Computed values

When Hg1 N2 Se2 Th2 [P-4m2] is calculated with DFT-HSE06, the formation energy is -1.55 eV per atom.
When YBi2O4Cl [P4/mmm] is calculated with r2SCAN, of the electrons alone, at long wavelengths, the refractive index is 2.253 and the birefringence is 0.150.
We ran DFT-PBE on Ir2BeGa [Fm-3m] and found that its formation energy is -0.46 eV per atom.
When Ba1 Pt1 Si3 [I4mm] is calculated with phonons alone in r2SCAN, at 300 K, the mean free path of electrons at 300 K in r2SCAN is 6.9 nm.